Calculated properties

HfB2 (P6/mmm), migration of the rhenium interstitial by optB86b-vdW on r²SCAN geometries (remark: not checked against measurements; may not be converged with the cell's size) => transition-state solution energy of Re, highest saddle, vs. elemental bulk Re 14.70 eV